Compound  Symmetry  System  Functional  Remark  Result
amorphous HfO$_2$ film surface with an areal OH density of 6.7/nm²  -  reaction O-H* + Ti(NMe2)4 → O-Ti(NMe2)3* + HNMe2 (Ti(NMe2)4 = tetrakis(dimethylamido)titanium), 1.19 nm² cell, gas at 10 Pa  transition-state theory on r2SCAN+rVV10  this method missed its lab check on sticking probabilities; includes a rearrangement of the surface; one patch of a glass that a learned potential made; other bonds change too  lg(r$_{net}$ / s⁻¹) per site, competing pathways excluded, T = 150 °C 4.2; lg(r$_{net}$ / s⁻¹) per site, competing pathways excluded, T = 250 °C 4.2; lg(r$_{net}$ / s⁻¹) per site, competing pathways excluded, T = 350 °C 4.1; lg(r$_{net}$ / s⁻¹) per site, competing pathways excluded, T = 450 °C 4.1
tungsten disilicide (WSi$_2$)  I4/mmm  interstitial boron ($\mathrm{B_{i}}$), under 1 bar each of B2H6 and H2, if no compound forms  r2SCAN+rVV10 on rescaled r2SCAN geometries  not checked against measurements  log10 of the equilibrium concentration of dissolved B in atoms per host atom at 100 °C -30.2; log10 of the equilibrium concentration of dissolved B in atoms per host atom at 400 °C -14.6; log10 of the equilibrium concentration of dissolved B in atoms per host atom at 800 °C -7.2
amorphous InGaZnO_x (In/Ga/Zn molar ratio 2/1/3)  -  O atom (bonded to 1 In and 3 Zn; 3.14 Å from the defect) at interstitial H (charge -1; as H on metal; nearest metals In at 1.8 Å, In at 2.5 Å, In at 2.9 Å, In at 3.2 Å and Zn at 3.3 Å)  HSE06 on r2SCAN geometries  such values missed their lab check; a learned potential made the glass; usually not the lowest form at this charge  ¹⁷O QCC (C_Q) -2.70 MHz
the aqueous cleavage of the Si-O bond of Si((CH2)3NH2)(OH)2-OSiH3 (a cluster model of a low-k film or a silane's monolayer) by HF with H3O⁺  -  3 further explicit waters, etchant at 1 mol/L, its parts already together, an alternative to the lowest path found, associative path  r2SCAN-D4/SMD//B3LYP-D4  this method missed its lab check  largest free energy barrier at 25 °C measured from the reactants or any preceding minimum 56.1 kJ mol⁻¹
gaseous Se(OH)⁺  -  triplet, cation of: hydroxoselenium  ωB97X-D3(BJ)  -  net atomic charge of selenium in the Hirshfeld scheme 0.82 e; net Hirshfeld charge of the hydroxide ligand 0.18 e; Hirshfeld ρ$_s$(Se) 1.67; Hirshfeld ρ$_s$(OH ligand) 0.33
pristine Cu(111)  -  reaction EtI → I* + C2H5* (EtI = iodoethane), 0.88 nm² cell  r2SCAN+rVV10  not checked against measurements  reaction energy with the products still adsorbed, referenced to the separated reactants -1.85 eV
a-Ga-Zn-O (cation ratio Ga:Zn = 1:2)  -  H atom (neighbours Zn at 1.64 Å (which has 3 O), Zn at 1.70 Å (4 O); nearest O at 2.65 and 2.77 Å) at interstitial H (charge -1; as H on metal; nearest metals Zn at 1.6 Å, Zn at 1.7 Å, Zn at 2.9 Å, Ga at 3.0 Å and Zn at 3.2 Å)  HSE06 on r2SCAN geometries  such values missed their lab check, which had only other elements; a learned potential made the glass; usually not the lowest form at this charge  ²H quadrupole coupling constant C_Q 0.065 MHz; EFG tensor asymmetry 0.33
V_O + H near the interface of a-SiO$_2$ on a-InGaZnO$_4$ (model 2)  -  0.5 Å into the amorphous InGaZnO4 from interface 1  HSE06  one site in one model; includes a wider rearrangement of the stack; a lower structure may be missing; the passivant doesn't stay bonded at the defect; not checked against measurements  binding energy E$_b$ referenced to an isolated H atom, positive for a bound state, for the Fermi level at the valence band maximum of amorphous InGaZnO$_4$ 5.17 eV; energy released on binding a free H atom, with the Fermi level at mid-gap of amorphous InGaZnO$_4$ 3.86 eV
wurtzite AlN  P63mc  vacancy of N, charge -2, spin 1/2, about Cs symmetry, nucleus: N with 4 Al at 1.85 to 2.04 Å, 2.04 Å from the atom with the most spin  r2SCAN on HSE06 geometries  in a test radical the isotropic part was over 25% off the all-electron value  ¹⁴N isotropic hyperfine coupling constant 26.5 MHz; ¹⁴N anisotropic hyperfine constant b (A∥ = a + 2b) 1.75 MHz
pristine Re(0001) surface  -  etch step CCl4(g) → CCl3 (on 2 Re) + Cl (on 3 Re), where the CCl3 is held only through its Cl, with no bond from its C to the surface (CCl4 breaking its C-Cl bond), 1.05 nm² cell  r2SCAN+rVV10  a far lower form of the product probably exists  ZPVE correction to ΔE$_{rxn}$ (product relative to separated reactants) -0.06 eV
polar orthorhombic zirconium dioxide  -  interstitial argon ($\mathrm{Ar_{i}}$)  r2SCAN  this charge state isn't settled  net atomic charge of Ar from Bader analysis, defect charge state -2 -0.05 e
gaseous GaMe2(NHtBu)  -  name: (tert-butylamido)dimethylgallium  ωB97M-V without VV10//ωB97X-D3(BJ)  not checked against measurements  static isotropic electronic polarizability α$_{iso}$ 17.0 Å^3